Computed values

At the PBEsol on r2SCAN+rVV10 geometries level, a free-standing (001) film of 6 cation layers cut from monoclinic (P21/c) ZrO2 (2×1 cell, bare, doped with 1 Hf for Zr per 54 Å² cell, dopants in the outermost cation layer) (remark: not checked against measurements) shows a solution energy (taking up monoclinic HfO2 and giving off monoclinic ZrO2) of 0.085 eV per Hf and a vacuum-level step change ΔΔE_vac (doped minus undoped, dopant side minus opposite side) of 0.04 eV.